Simulation summary

- C1 Ge3 Si16 [P1]: GGA-PBE mean electron mass 0.29 m_e
- β-ZrNCl: PBE+D3(BJ) mean electron mass 0.85 m_e
- zirconium tin selenide ZrSn3Se8 [P-3m1], 2D sheet, 1 layer: revTPSS mean electron mass 0.33 m_e
- Ge2 Hf1 O8 Zr1 [I-4]: GGA-PBEsol mean electron mass 0.77 m_e